We ran r2SCAN meta-GGA on La2FeCoSn2N2 (space group P-4m2) and found that its calculated bandgap is 0.00 eV. We ran DFT (PBEsol) on Zr replacing Ta in Hf2Ta2V3C7 (space group R-3m, no. 166) (Zr doping level: 25%) and found that its N(E) within ~0.4 eV of E_F is 0.396 states/eV per atom.